Calculated properties

1. monoclinic BeZnCd4Te6 (Cm): hybrid DFT (HSE06) calculated band gap 1.98 eV
2. (010)-oriented orthorhombic Y2S3 surface (Pnma), 7.7 Å film: rev-vdW-DF2 electron affinity 4.02 eV
3. Au5Cu4Ge (P4/mmm), (101) surface, 6.1 Å film: DFT (PBEsol) surface energy 1.22 J/m²
4. tetragonal Hg2SeTe (P-4m2), Br at the Se position, 1 in 8: DFT (r2SCAN) lattice constant a 4.567 Å, lattice constant c 12.70 Å, mean distance from the doped site to its 4 nearest neighbours 3.065 Å, change in volume per atom 2.100 %
5. cubic Ti3HfCN3 (Pm-3m), Sn at the Hf position, 1 in 4: DFT (r2SCAN) density of states within about 0.4 eV of the Fermi level 0.380 states/eV per atom
6. (110)-oriented monoclinic MgY2Te4 surface (C2/m), 12.2 Å film: hybrid DFT (HSE06) ionization energy 5.69 eV
7. monoclinic Rh4AlGa3Ge2 (Cm): DFT (r2SCAN) formation energy -0.57 eV per atom
8. monoclinic Fe2Pt4Ni3 (C2/m): hybrid DFT (HSE06) (remark: doubtful: it includes the strain energy of another functional's geometry) formation energy -0.42 eV per atom
9. monoclinic Bi2SO6 (C2/c): DFT (r2SCAN) lattice constant a 14.24 Å, lattice constant b 4.223 Å, lattice constant c 8.187 Å
10. PbSe2 (I4/mcm), (100) surface, 9.6 Å film: hybrid DFT (HSE06) calculated band gap 0.30 eV
11. (100)-oriented tetragonal Ga4GeSb2Te surface (I-42m), 6.0 Å film: DFT (LDA) calculated smallest direct gap 0.266 eV
12. rhombohedral Cd2Zn2S3Se (R3m): DFT (r2SCAN) hole mass (harmonic mean over directions) 0.370 m_e
13. Pd4Au4Bi, (100) film, about 9 Å thick (on the ordered crystal's own axes), with Li for the outermost Au: hybrid DFT (HSE06) density of states within about 0.2 eV of the Fermi level 0.368 states/eV per atom
14. tetragonal Ca2PtNiN (P4/mmm), Sn at the Pt position, 1 in 6: DFT (r2SCAN) density of states within about 0.4 eV of the Fermi level 0.459 states/eV per atom
15. monoclinic InGa2TeSe2 (Cm), sheet, 2 layers: r2SCAN+D3(BJ) cleavage energy 0.26 J/m²
16. (101)-oriented tetragonal CaTaIr surface (P4/nmm), 11.2 Å film: optPBE-vdW density of states within about 0.2 eV of the Fermi level 0.948 states/eV per atom